Relaxed structures from a DFT study of an ordered monolayer of the thiol C6H6S (R-SH → RS* + ½ H2, R = phenyl) on bare Rh(111)

They can include metastable forms, forms that only their symmetry keeps from distorting, and reference structures, such as a clean host or a free molecule. Many lattices were held, and may come from another functional. Learned potentials proposed many of the starting structures, and made any amorphous part.

A slab (12 C, 10 H, 28 Rh and 2 S atoms), relaxed in rev-vdW-DF2 with the first 14 atoms held:
52
Lattice="-6.6964 -6.9591 0 4.0178 -2.3197 0 0 0 30" pbc="T T F"
Rh -2.678 -7.732 1
Rh -4.018 -5.413 1
Rh -1.339 -5.413 1
Rh -2.679 -3.093 1
Rh 0 -3.093 1
Rh 2.679 -3.093 1
Rh 1.339 -0.773 1
Rh -5.357 -6.186 3.187
Rh -2.678 -6.186 3.187
Rh 0 -6.186 3.187
Rh -1.339 -3.866 3.187
Rh 1.339 -3.866 3.187
Rh 0 -1.546 3.187
Rh 2.679 -1.546 3.187
Rh -4.015 -6.957 5.329
Rh -0.003 -4.643 5.33
Rh -1.343 -6.96 5.394
Rh -2.68 -4.639 5.394
Rh -1.339 -2.322 5.367
Rh 1.331 -2.317 5.379
Rh -0.001 -0.006 5.373
Rh 2.686 -3.106 7.505
Rh -2.688 -7.755 7.577
Rh -4.026 -5.398 7.576
Rh -1.364 -5.422 7.573
Rh -2.679 -3.085 7.579
Rh -0.01 -3.06 7.596
Rh 1.292 -0.798 7.604
S -3.985 -6.933 9.225
S 0.059 -4.6 9.26
H -1.275 -1.744 10.28
C -3.552 -6.786 10.95
C 0.695 -4.36 10.916
H -2.862 -8.827 11.07
H -4.161 -4.716 11.063
C 2.054 -4.104 11.133
C -3.052 -7.905 11.625
C -3.77 -5.575 11.615
H -1.258 -4.668 11.793
C -0.203 -4.458 11.985
C -1.513 -1.613 12.44
H -0.448 -1.446 12.621
C -2.787 -7.81 12.99
C -3.487 -5.492 12.978
C 0.264 -4.274 13.286
H -2.385 -8.674 13.525
H -3.651 -4.547 13.5
C 1.616 -4.008 13.518
C -3.004 -6.607 13.668
H -0.44 -4.334 14.121
H 1.982 -3.87 14.538
H -2.788 -6.538 14.737

A slab (12 C, 10 H, 28 Rh and 2 S atoms), relaxed in rev-vdW-DF2 with the first 14 atoms held:
52
Lattice="-1.3393 6.9591 0 -5.3571 -4.6394 0 0 0 30" pbc="T T F"
Rh -5.357 -3.093 1
Rh -4.018 -0.773 1
Rh -1.339 -0.773 1
Rh -5.357 1.546 1
Rh -2.679 1.546 1
Rh -4.018 3.866 1
Rh -1.339 3.866 1
Rh -5.357 -1.546 3.187
Rh -2.679 -1.546 3.187
Rh -4.018 0.773 3.187
Rh -1.339 0.773 3.187
Rh -5.357 3.093 3.187
Rh -2.679 3.093 3.187
Rh -1.339 5.413 3.187
Rh -5.358 0.004 5.346
Rh -5.347 -4.631 5.379
Rh -4.016 -2.316 5.366
Rh -2.682 0.009 5.356
Rh -4.005 2.318 5.372
Rh -1.351 2.311 5.357
Rh -2.669 4.641 5.358
Rh -3.99 -0.803 7.547
Rh -1.328 -0.782 7.519
Rh -4.021 3.909 7.514
Rh -5.3 -3.101 7.57
Rh -5.41 1.584 7.587
Rh -1.377 3.93 7.56
Rh -2.666 1.562 7.866
S -1.101 2.453 9.24
S -4.178 0.616 9.26
H -3.098 -1.775 10.44
H -0.296 0.228 10.873
C -3.817 0.199 10.953
C -1.07 2.242 11.001
C -3.319 -1.076 11.257
H -1.803 4.244 11.362
C -0.59 1.042 11.544
H -4.512 2.107 11.7
C -1.446 3.315 11.819
C -4.123 1.119 11.964
C -3.135 -1.427 12.593
H -4.1 4.535 12.84
C -0.49 0.925 12.929
C -1.335 3.181 13.202
C -3.928 0.753 13.294
H -0.124 -0.009 13.365
C -3.441 -0.519 13.611
C -0.859 1.99 13.758
H -1.612 4.017 13.85
H -4.154 1.467 14.091
H -3.301 -0.804 14.656
H -0.773 1.891 14.843

A slab (12 C, 10 H, 28 Rh and 2 S atoms), relaxed in rev-vdW-DF2 with the first 14 atoms held:
52
Lattice="-6.6964 -6.9591 0 4.0178 -2.3197 0 0 0 30" pbc="T T F"
Rh -2.678 -7.732 1
Rh -4.018 -5.413 1
Rh -1.339 -5.413 1
Rh -2.679 -3.093 1
Rh 0 -3.093 1
Rh 2.679 -3.093 1
Rh 1.339 -0.773 1
Rh -5.357 -6.186 3.187
Rh -2.678 -6.186 3.187
Rh 0 -6.186 3.187
Rh -1.339 -3.866 3.187
Rh 1.339 -3.866 3.187
Rh 0 -1.546 3.187
Rh 2.679 -1.546 3.187
Rh 0.002 -4.639 5.33
Rh -0.003 -0.005 5.332
Rh -4.018 -6.962 5.364
Rh -1.34 -6.961 5.366
Rh -2.678 -4.642 5.369
Rh -1.343 -2.32 5.405
Rh 1.338 -2.319 5.402
Rh -4.009 -5.425 7.508
Rh -5.336 -7.733 7.586
Rh -2.676 -7.702 7.575
Rh -1.381 -5.445 7.582
Rh -2.67 -3.117 7.588
Rh 0.002 -3.083 7.584
Rh 2.672 -3.099 7.594
S -0.055 -4.642 9.211
S -2.669 -9.203 9.255
H -3.446 -6.63 10.368
H -1.093 -2.481 10.792
C -2.786 -8.607 10.941
C -0.405 -4.521 10.953
C -3.219 -7.301 11.205
H -3.81 -4.232 11.342
C -0.887 -3.314 11.472
C -0.166 -5.623 11.78
H 0.604 -1.199 11.758
C 0.219 -0.203 11.983
C -3.352 -6.894 12.53
H -3.695 -5.882 12.75
C -1.11 -3.209 12.844
C -0.396 -5.502 13.149
C -2.609 -9.061 13.305
H -1.494 -2.272 13.254
C -3.061 -7.769 13.58
C -0.859 -4.297 13.685
H -0.207 -6.353 13.809
H 0.329 -0.465 14.118
H -3.176 -7.437 14.615
H -1.035 -4.209 14.76

A slab (12 C, 10 H, 32 Rh and 2 S atoms), relaxed in rev-vdW-DF2 with the first 16 atoms held:
56
Lattice="-8.0357 4.6394 0 -2.6785 -4.6394 0 0 0 30" pbc="T T F"
Rh -2.679 -3.093 1
Rh -6.696 -0.773 1
Rh -4.018 -0.773 1
Rh -1.339 -0.773 1
Rh -8.036 1.546 1
Rh -5.357 1.546 1
Rh -2.679 1.546 1
Rh -6.696 3.866 1
Rh -5.357 -1.546 3.187
Rh -2.679 -1.547 3.187
Rh -9.375 0.773 3.187
Rh -6.696 0.773 3.187
Rh -4.018 0.773 3.187
Rh -1.339 0.773 3.187
Rh -8.036 3.093 3.187
Rh -5.357 3.093 3.187
Rh -9.369 2.317 5.346
Rh -4.013 2.317 5.344
Rh -2.68 -4.636 5.379
Rh -4.015 -2.329 5.379
Rh -8.038 -0.002 5.375
Rh -5.358 0.001 5.378
Rh -2.681 -0.006 5.373
Rh -6.691 2.312 5.376
Rh -9.368 -0.776 7.497
Rh -4.013 -0.778 7.5
Rh -2.706 -3.119 7.6
Rh -6.694 -0.755 7.584
Rh -1.338 -0.759 7.587
Rh -8.003 1.523 7.596
Rh -5.38 1.525 7.595
Rh -2.647 1.52 7.588
S -6.626 -2.281 9.23
S -9.32 2.334 9.233
H -6.868 3.353 10.412
H -6.678 0.263 10.604
C -6.207 -1.827 10.909
C -8.899 2.789 10.912
C -7.613 3.259 11.211
C -6.346 -0.495 11.322
H -2.979 0.784 11.44
H -2.84 -2.35 11.647
C -5.766 -2.824 11.789
C -1.843 -1.978 11.904
C -7.312 3.61 12.527
C -6.039 -0.163 12.643
H -8.99 -0.657 12.767
H -6.139 0.875 12.972
C -5.46 -2.474 13.104
C -1.525 -1.623 13.216
C -5.598 -1.149 13.533
C -8.282 3.488 13.529
H -2.429 1.393 13.794
H -2.285 -1.721 13.996
H -5.358 -0.881 14.565
H -8.037 3.76 14.559

A slab (12 C, 10 H, 32 Rh and 2 S atoms), relaxed in rev-vdW-DF2 with the first 16 atoms held:
56
Lattice="-9.3749 2.3197 0 -2.6785 -4.6394 0 0 0 30" pbc="T T F"
Rh -8.036 -3.093 1
Rh -5.357 -3.093 1
Rh -2.679 -3.093 1
Rh -9.375 -0.773 1
Rh -6.696 -0.773 1
Rh -4.018 -0.773 1
Rh -1.339 -0.773 1
Rh -8.036 1.546 1
Rh -4.018 -3.866 3.187
Rh -10.714 -1.547 3.187
Rh -8.036 -1.546 3.187
Rh -5.357 -1.547 3.187
Rh -2.679 -1.547 3.187
Rh -9.375 0.773 3.187
Rh -6.696 0.773 3.187
Rh -4.018 0.773 3.187
Rh -4.018 -2.32 5.336
Rh -8.035 0 5.336
Rh -9.376 -2.319 5.378
Rh -6.694 -2.32 5.379
Rh -10.715 -0.006 5.378
Rh -5.358 -0.001 5.376
Rh -2.673 -0.004 5.373
Rh -9.372 2.318 5.377
Rh -8.027 -3.097 7.519
Rh -1.342 -0.772 7.499
Rh -5.393 -3.113 7.59
Rh -2.651 -3.111 7.603
Rh -9.397 -0.791 7.598
Rh -6.682 -0.781 7.59
Rh -4.02 -0.733 7.593
Rh -8.03 1.576 7.593
S -4.048 -2.293 9.201
S -8.113 0.041 9.24
H -10.555 -0.603 10.651
H -4.46 0.059 10.793
C -8.635 0.357 10.921
C -4.315 -2.091 10.951
H -4.196 -4.22 11.35
C -9.891 -0.088 11.354
H -6.799 1.389 11.417
C -4.5 -0.803 11.467
C -4.35 -3.223 11.775
C -7.764 1.03 11.786
C -10.268 0.141 12.678
C -4.738 -0.653 12.834
H -1.874 -2.517 13.021
C -4.593 -3.053 13.138
C -8.153 1.245 13.107
H -4.886 0.348 13.247
C -9.399 0.796 13.556
C -4.79 -1.774 13.668
H -4.631 -3.932 13.785
H -7.48 1.774 13.787
H -9.696 0.964 14.595
H -4.984 -1.65 14.736

A slab (12 C, 10 H, 32 Rh and 2 S atoms), relaxed in rev-vdW-DF2 with the first 16 atoms held:
56
Lattice="-6.6964 2.3197 0 -1.3393 -6.9591 0 0 0 30" pbc="T T F"
Rh -4.018 -5.413 1
Rh -1.339 -5.413 1
Rh -5.357 -3.093 1
Rh -2.679 -3.093 1
Rh -6.696 -0.773 1
Rh -4.018 -0.773 1
Rh -1.339 -0.773 1
Rh -5.357 1.546 1
Rh -2.679 -6.186 3.187
Rh -6.696 -3.866 3.187
Rh -4.018 -3.866 3.187
Rh -1.339 -3.866 3.187
Rh -5.357 -1.546 3.187
Rh -2.679 -1.546 3.187
Rh -6.696 0.773 3.187
Rh -4.018 0.773 3.187
Rh -6.701 -2.322 5.334
Rh -2.683 -0.002 5.333
Rh -5.363 -4.641 5.373
Rh -2.681 -4.643 5.371
Rh -4.021 -2.317 5.372
Rh -1.343 -2.323 5.373
Rh -5.359 -0.004 5.372
Rh -0.005 0.002 5.374
Rh -2.692 -3.1 7.508
Rh -5.371 1.538 7.509
Rh -4.023 -5.373 7.577
Rh -1.355 -5.42 7.582
Rh -5.327 -3.114 7.581
Rh -4.028 -0.778 7.581
Rh -1.308 -0.798 7.581
Rh -6.7 -0.739 7.583
S -6.658 -2.317 9.2
S -2.619 0.032 9.197
H -4.195 -2.334 10.678
C -6.334 -2.165 10.946
H -0.742 -1.299 10.929
C -2.314 0.189 10.945
H -5.17 -5.244 11.197
C -5.007 -2.191 11.398
H -1.737 -4.315 11.456
C -1.328 -0.606 11.543
C -4.413 -5.86 11.692
C -7.406 -1.998 11.832
C -4.755 -2.025 12.759
C -1.105 -0.483 12.915
C -4.176 -5.749 13.062
H -3.722 -2.024 13.117
C -7.135 -1.841 13.191
H -0.333 -1.096 13.388
H -4.758 -5.035 13.65
C -5.815 -1.848 13.655
C -1.857 0.419 13.674
H -1.268 -4.033 13.891
H -5.611 -1.716 14.72
H -1.674 0.512 14.747

A slab (12 C, 10 H, 32 Rh and 2 S atoms), relaxed in rev-vdW-DF2 with the first 16 atoms held:
56
Lattice="-5.3571 -9.2788 0 4.0178 -2.3197 0 0 0 30" pbc="T T F"
Rh -1.339 -10.052 1
Rh -2.679 -7.732 1
Rh 0 -7.732 1
Rh -1.339 -5.413 1
Rh 1.339 -5.413 1
Rh 0 -3.093 1
Rh 2.679 -3.093 1
Rh 1.339 -0.773 1
Rh -4.018 -8.505 3.187
Rh -1.339 -8.505 3.187
Rh -2.679 -6.186 3.187
Rh 0 -6.186 3.187
Rh -1.339 -3.866 3.187
Rh 1.339 -3.866 3.187
Rh 0 -1.546 3.187
Rh 2.679 -1.546 3.187
Rh -2.674 -9.29 5.343
Rh 0.005 -4.636 5.331
Rh -1.335 -11.587 5.389
Rh -4.005 -6.973 5.362
Rh -1.329 -6.951 5.353
Rh -2.679 -4.643 5.38
Rh 2.681 -4.633 5.389
Rh 1.341 -2.322 5.362
Rh 0.025 -7.754 7.544
Rh -2.679 -7.733 7.485
Rh 1.345 -5.432 7.548
Rh -1.359 -5.439 7.571
Rh -0.018 -3.089 7.572
Rh 2.682 -3.086 7.589
Rh 1.329 -0.793 7.561
Rh -1.288 -10.046 7.665
S -0.109 -4.582 9.282
H -2.594 -8.246 9.406
C -1.633 -8.815 9.52
S 2.092 -1.837 9.457
C -1.753 -10.221 9.832
H -0.522 -6.993 9.939
C -0.528 -8.079 10.07
H -1.067 -2.02 10.245
C -4.866 -8.473 10.777
C -0.573 -4.006 10.92
C -3.67 -6.362 10.966
C -0.982 -2.681 11.112
H 0.356 -0.236 11.074
C -3.858 -7.708 11.343
H -2.859 -5.777 11.406
H -0.112 -5.907 11.86
C -0.459 -4.882 12.008
H -3.189 -8.162 12.08
C -1.28 -2.234 12.399
H 2.405 -3.522 12.545
C -0.772 -4.425 13.29
C -1.177 -3.103 13.49
H -0.68 -5.107 14.139
H -1.416 -2.749 14.495

A slab (6 C, 5 H, 20 Rh and 1 S atoms), relaxed in rev-vdW-DF2 with the first 10 atoms held:
32
Lattice="-5.3571 -4.6394 0 4.0178 -2.3197 0 0 0 30" pbc="T T F"
Rh -1.339 -5.413 1
Rh -2.679 -3.093 1
Rh 0 -3.093 1
Rh 2.679 -3.093 1
Rh 1.339 -0.773 1
Rh -4.018 -3.866 3.187
Rh -1.339 -3.866 3.187
Rh 1.339 -3.866 3.187
Rh 0 -1.547 3.187
Rh 2.679 -1.547 3.187
Rh 0.004 -4.639 5.347
Rh -2.67 -4.641 5.371
Rh -1.356 -2.335 5.395
Rh 1.337 -2.319 5.351
Rh -0.009 -0.011 5.352
Rh -4.025 -5.393 7.522
Rh -1.345 -5.405 7.495
Rh 0.012 -3.065 7.558
Rh 2.684 -3.073 7.587
Rh -2.67 -3.135 7.718
H -0.84 -5.102 9.442
S 1.333 -3.133 9.435
C 0.107 -5.657 9.656
C -2.723 -2.555 9.871
H 0.36 -0.488 10.223
C -4.055 -4.584 10.343
C -1.759 -3.017 10.819
H -0.884 -2.396 11.023
C -3.094 -5.003 11.245
C -1.953 -4.204 11.496
H 2.128 -1.303 11.787
H -1.215 -4.532 12.233

A slab (6 C, 5 H, 20 Rh and 1 S atoms), relaxed in rev-vdW-DF2 with the first 10 atoms held:
32
Lattice="-5.3571 -4.6394 0 4.0178 -2.3197 0 0 0 30" pbc="T T F"
Rh -1.339 -5.413 1
Rh -2.679 -3.093 1
Rh 0 -3.093 1
Rh 2.679 -3.093 1
Rh 1.339 -0.773 1
Rh -4.018 -3.866 3.187
Rh -1.339 -3.866 3.187
Rh 1.339 -3.866 3.187
Rh 0 -1.547 3.187
Rh 2.679 -1.547 3.187
Rh -1.341 -2.314 5.344
Rh -2.67 -4.635 5.36
Rh 0.004 -4.628 5.358
Rh 1.362 -2.315 5.394
Rh -0.002 -0.002 5.354
Rh -2.679 -3.092 7.507
Rh -0.02 -3.104 7.502
Rh -4.028 -5.403 7.566
Rh -1.352 -5.412 7.591
Rh 2.617 -3.113 7.727
S -4.707 -4.263 9.439
H 0.01 -2.493 9.449
C -0.937 -1.942 9.67
C 3.171 -2.842 9.876
H -1.952 -3.769 10.246
C -1.947 -2.682 10.363
C 2.293 -2.23 10.821
H -2.959 -5.8 11.021
C 1.23 -4.372 11.26
C 1.358 -2.983 11.503
H 0.482 -4.952 11.806
H 0.709 -2.5 12.238

A slab (6 C, 5 H, 20 Rh and 1 S atoms), relaxed in rev-vdW-DF2 with the first 10 atoms held:
32
Lattice="-5.3571 -4.6394 0 4.0178 -2.3197 0 0 0 30" pbc="T T F"
Rh -1.339 -5.413 1
Rh -2.679 -3.093 1
Rh 0 -3.093 1
Rh 2.679 -3.093 1
Rh 1.339 -0.773 1
Rh -4.018 -3.866 3.187
Rh -1.339 -3.866 3.187
Rh 1.339 -3.866 3.187
Rh 0 -1.547 3.187
Rh 2.679 -1.547 3.187
Rh 1.335 -2.323 5.344
Rh -2.676 -4.652 5.361
Rh 0.002 -4.64 5.355
Rh -1.33 -2.344 5.396
Rh -0.007 -0.011 5.358
Rh 2.679 -3.07 7.503
Rh 1.339 -0.776 7.509
Rh -1.347 -5.403 7.592
Rh -2.693 -3.092 7.566
Rh -0.014 -3.03 7.731
S -0.003 -5.402 9.44
H 2.167 -3.428 9.454
C 1.222 -2.875 9.671
C 0.031 -3.655 9.874
H -3.046 -5.732 10.256
C 1.368 -1.635 10.371
C -0.933 -3.197 10.824
H -1.811 -3.817 11.021
C 0.407 -1.219 11.273
C -0.739 -2.016 11.512
H -4.812 -4.926 11.825
H -1.479 -1.692 12.248
